r2SCAN+D3(BJ)-ATM run on CaNb2O6 (calcium metaniobate) in C2/m, No. 12, (010)-oriented surface, film 7.6 angstroms in thickness finished: E_surf = 1.06 J m⁻²
optB88-vdW run on BaCa3Pd(10-10) in P63/mmc, No. 194, film 21.1 angstroms in thickness (remark: doubtful: it includes the strain energy of another functional's geometry) finished: E_surf = 0.43 J m⁻²
MS-PBEl run on TiTaC2(10-10) in P-3m1, No. 164, film 8.9 angstroms in thickness (remark: doubtful: it includes the strain energy of another functional's geometry) finished: E_surf = 3.72 J m⁻²
r²SCAN run on PuNiC2(010) in Amm2, No. 38, film 4.5 angstroms in thickness (remark: doubtful: it includes the strain energy of another functional's geometry) finished: E_surf = 2.00 J m⁻²
r²SCAN run on AuSn4Sb3(010) in Pmn21, No. 31, film 8.0 angstroms in thickness finished: E_surf = 0.35 J m⁻²
HSE run on YB2C(010) in Pbam, No. 55, film 6.8 angstroms in thickness (remark: doubtful: it includes the strain energy of another functional's geometry) finished: E_surf = 2.62 J m⁻²
GGA-PBEsol run on V2NAs(11-20) in P63/mmc, No. 194, film 4.6 angstroms in thickness finished: E_surf = 1.80 J m⁻²
BEEF-vdW run on La3Pt2Cu4(001) in C2/m, No. 12, film 8.0 angstroms in thickness finished: E_surf = 0.93 J m⁻²
vdW-DF-C09 run on Sr2P2O7 in C2/m, (110) surface, 11.4 Å film (remark: doubtful: it includes the strain energy of another functional's geometry) finished: E_surf = 0.65 J m⁻²
HSE run on ordered Cd0.75Zn0.25S0.5Se0.5(010) in Amm2, No. 38, film 15.8 angstroms in thickness (remark: doubtful: it includes the strain energy of another functional's geometry) finished: E_surf = 0.28 J m⁻²
MACE-MPA-0 (machine-learned potential) run on CaFeSn3(100) in I4mm, No. 107, film 4.7 angstroms in thickness finished: E_surf = 0.55 J m⁻²
r2SCAN+rVV10 run on ordered PbSnS1.5Te0.5(100) in P-1, No. 2, film 6.9 angstroms in thickness (remark: doubtful: the cells may differ in a second way, such as a distortion that only some of them made, so their differences needn't come from the stated change) finished: E_surf = 0.68 J m⁻²
MACE-MPA-0 (machine-learned potential) run on CoSeS(001) in P213, No. 198, film 5.6 angstroms in thickness finished: E_surf = 0.46 J m⁻²
optB88-vdW run on Sr3Au4Cu2 in C2/m, (001) surface, 8.4 Å film (remark: doubtful: it includes the strain energy of another functional's geometry) finished: E_surf = 0.73 J m⁻²
GGA-PBEsol run on Ge2C in I-4m2, (100) surface, 3.5 Å film finished: E_surf = 1.09 J m⁻²
GGA-PBEsol run on MgLaSn(100) in I4/mmm, No. 139, film 6.8 angstroms in thickness finished: E_surf = 1.11 J m⁻²
WC run on La3Cu(100) in Pnma, No. 62, film 3.5 angstroms in thickness (remark: doubtful: it includes the strain energy of another functional's geometry) finished: E_surf = 1.25 J m⁻²
HSE run on Ag2CuIn4 in C2/m, (110) surface, 4.1 Å film (remark: doubtful: it includes the strain energy of another functional's geometry) finished: E_surf = 0.70 J m⁻²
SevenNet-0 (machine-learned potential) run on TaIr in Pmma, (100) surface, 13.7 Å film finished: E_surf = 1.60 J m⁻²
BLYP run on Cu4Al3 in R3m, (11-20) surface, 6.8 Å film (remark: doubtful: it includes the strain energy of another functional's geometry) finished: E_surf = 0.72 J m⁻²
N12 run on Zr2NiP2 in P63/mmc, (11-20) surface, 5.6 Å film (remark: doubtful: it includes the strain energy of another functional's geometry) finished: E_surf = 2.15 J m⁻²
r²SCAN run on HfZr2(10-10) in P6/mmm, No. 191, film 12.9 angstroms in thickness finished: E_surf = 2.12 J m⁻²
r2SCAN+SOC run on Sc5Bi4Te(110) in I4/m, No. 87, film 13.2 angstroms in thickness (remark: doubtful: it includes the strain energy of another functional's geometry) finished: E_surf = 0.79 J m⁻²
BEEF-vdW run on PdNiSn2 in P-3m1, (10-10) surface, 3.5 Å film (remark: doubtful: it includes the strain energy of another functional's geometry) finished: E_surf = 0.98 J m⁻²
HSE12 run on SrMgAu5 in I-4m2, (100) surface, 10.7 Å film (remark: doubtful: it includes the strain energy of another functional's geometry) finished: E_surf = 0.92 J m⁻²
r²SCAN run on Zr2VCN2(010) in Imm2, No. 44, film 6.7 angstroms in thickness (remark: doubtful: it includes the strain energy of another functional's geometry) finished: E_surf = 1.23 J m⁻²
HSE12s run on Sr3Pd2Sn3(010) in C2/m, No. 12, film 9.3 angstroms in thickness (remark: doubtful: it includes the strain energy of another functional's geometry) finished: E_surf = 0.94 J m⁻²
HSE run on PbSbO2I(100) in Cmcm, No. 63, film 8.6 angstroms in thickness finished: E_surf = 0.36 J m⁻²
SG4 run on TaRu5(10-10) in P-62m, No. 189, film 16.4 angstroms in thickness (remark: doubtful: it includes the strain energy of another functional's geometry) finished: E_surf = 3.42 J m⁻²
r²SCAN run on SrNi4P2 in P42/mnm, (001) surface, 3.5 Å film finished: E_surf = 1.16 J m⁻²
GGA-PBEsol run on BaSrCrO4(010) in P21/m, No. 11, film 5.8 angstroms in thickness finished: E_surf = 0.50 J m⁻²
SevenNet-0 (machine-learned potential) run on CaNiSi2(11-20) in P63/mmc, No. 194, film 9.6 angstroms in thickness finished: E_surf = 0.79 J m⁻²